SrLuCuS₃ [Cmcm, orthorhombic], neutral lutetium vacancy, 36-atom cell, from the pure elements / WC (remark: doubtful: it includes the strain energy of another functional's geometry) / formation enthalpy: 7.73 eV